First-principles data

With PET-OMat-S (machine-learned potential), we obtain for La₂MnTiO₆ (space group Fm3̄m, cubic) (remark: without LO-TO splitting) an ω_max(Γ) of 795 cm^-1.

Calculations on Eu₆ZnIn (space group P6̄m2, hexagonal) with r2SCAN yield a magnetic moment per atom of 5.7 μB/atom.